Q: What does DFT-r2SCAN give for the point defect Te_Se (site 3 of 3) in Sb₄Se₃ (R3̄m, rhombohedral) (Te doping level: 16.7%)?
A: The density of states within about 0.4 eV of the Fermi level is 0.098 states/eV per atom.

Q: What does DFT-r2SCAN give for the point defect Ga_Ag (site 2 of 2) in 4H hexagonal metallic silver (Ga doping level: 25%)?
A: The density of states within about 0.4 eV of the Fermi level is 0.241 states/eV per atom.